Compound	Space group	Theory	Remark	Energy of mixing from In2Si2O7 and Y2Si2O7 in the C2/m structure [meV/atom]
YInSi2O7	C2	revPBE	doubtful: it includes the strain energy of another functional's geometry	4.954